At the DFT-HSE06 level, Hg substituting for Al (6-fold site) in Ca3Mg2Al7 in C2/m (1 in 21) shows a substitutional energy of -0.08 eV.